DFT results

r2SCAN meta-GGA gives interstitial O in amorphous In-Ga-Zn oxide (In:Ga:Zn = 1:3:6) (at a site where it rests at charge 0 as a peroxide ion, with O bonded to Zn at 1.92 Å, Zn at 1.95 Å, Zn at 2.24 Å, and O bonded to Zn at 1.98 Å, Zn at 2.10 Å) (remark: a learned potential made the glass; not checked against measurements, and a related check on crystals missed; one site in one model; includes a lasting rearrangement of the glass) a (0/−2) charge transition level above the VBM of 0.75 eV.
r2SCAN+rVV10 predicts that substitutional O at the B site with an adjacent H adatom in a freestanding h-BN monolayer (remark: the same atoms are lower as another defect; such values missed their lab check) has a (+1/0) charge transition level above the VBM of -0.52 eV, a vacuum-referenced (+1/0) charge transition level of -6.56 eV, a (0/−1) charge transition level above the VBM of 3.47 eV and a vacuum-referenced (0/-1) charge transition level of -2.57 eV.
DD-RSH-CAM predicts that a tantalum substitutional on gallium (TaGa) in zinc-blende gallium antimonide (remark: an unsure finite-size correction; spin-orbit coupling matters here, and is left out; less sure for a partly filled d or f shell; a charge may not be stable) has a (0/−4) charge transition level above the VBM of 1.01 eV and a (0/−4) charge transition level below the CBM of 0.01 eV.
DD-RSH-CAM gives a sodium substitutional on niobium (NaNb) in ferroelectric lithium niobate (R3c, #161) (remark: not converged with the cell's size; the carriers may be the host's own; a charge may not be stable) a (+4/+3) charge transition level above the VBM of 1.80 eV and a (+4/+3) charge transition level below the CBM of 4.50 eV.
HSE06 hybrid DFT predicts that a zinc substitutional on germanium (ZnGe) in zinc-blende GeSi (remark: may be too deep) has a (0/−1) charge transition level above the VBM of 0.27 eV, a (0/−1) charge transition level below the CBM of 0.82 eV, a (−1/−2) charge transition level above the VBM of 0.56 eV and a (−1/−2) charge transition level below the CBM of 0.53 eV.
HSE06 hybrid DFT predicts that an arsenic–vacancy defect pair (AsGe–VO) in rutile germania (most stable geometry for each charge state) (remark: the pair may not be bound; its two charges lie on unlike sites or axes; not checked against measurements) has a (+3/+1) charge transition level above the VBM of 1.53 eV, a pressure coefficient of ε(+3/+1) − E_V of -4 meV/GPa and a d(E_C − E_T)/dp, +3/+1 level of 57 meV/GPa.
r2SCAN+rVV10 gives Ti on W's site beside O on Se's site in free-standing monolayer 2H-WSe2 (remark: such values missed their lab check) a (0/−1) charge transition level above the VBM of 0.59 eV, a (0/−1) charge transition level below the CBM of 1.11 eV, a vacuum-referenced (0/-1) charge transition level of -4.75 eV, a (−1/−2) charge transition level above the VBM of 1.60 eV, a (−1/−2) charge transition level below the CBM of 0.11 eV and a vacuum-referenced (-1/-2) charge transition level of -3.75 eV.
r2SCAN meta-GGA predicts that a sodium substitutional on aluminum (NaAl) in wurtzite aluminum nitride (P6₃mc, #186) (most stable geometry for each charge state) (remark: not checked against measurements) has a (0/−1) charge transition level above the VBM of 0.94 eV, a pressure coefficient of ε(0/-1) − E_V of 0 meV/GPa and a d(E_C − E_T)/dp, 0/-1 level of 42 meV/GPa.